Computed values

r2SCAN+rVV10 on rev-vdW-DF2 geometries run on (0001) face of bare cobalt, ordered monolayer of the carboxylic acid C7HF5O2 (R-COOH → RCOO* + ½ H2, R = pentafluorophenyl), 3.81 molecules per nm², 2 per cell (remark: this kind of calculation missed its lab check; such changes were mostly too negative) finished: work function difference (coated minus uncoated) = 0.07 eV
HSE06 run on α-gallium nitride, complex of F incorporated on the N sublattice and Mn incorporated on the Ga sublattice, charge +2, spin 2, about Cs symmetry, nucleus: Ga with 4 N at 1.93 to 1.97 Å, 3.02 Å from the atom with the most spin, mean of 2 alike (remark: the isotropic part lacks core polarization) finished: gallium-69 hyperfine parameter along the principal axis of weakest coupling = 10.9 MHz, ⁶⁹Ga principal hyperfine coupling constant (second largest in magnitude) = 11.7 MHz, gallium-69 hyperfine parameter along the principal axis of strongest coupling = 14.7 MHz